Computed values

formula  case  method  remark  net growth per cycle (GPC) of Sc at 200 °C [atoms/nm²]  net growth per cycle (GPC) of Sc at 300 °C [atoms/nm²]  net growth per cycle (GPC) of Sc at 400 °C [atoms/nm²]
thermal ALD of ScSi on Sc/Si-terminated ScSi(010) (axes c < a < b) from ScCp3, then SiH2I2  doses: 10 Pa for 2 s then 100 Pa for 10 s, with 5 s purges  a mean-field microkinetic model on optB88-vdW//rev-vdW-DF2 (worse than guessing on published processes)  this model missed its lab check; the model has no silicide that is richer in Si; the precursor already loosens a ligand as it lands; the model has no sink for the precursor's carbon, so any that stays limits growth; some by-products' volatility is assumed; no growth of ScSi, with solid SiC favoured; that may be false, as this functional puts deposition too far uphill  0.00  0.00  0.00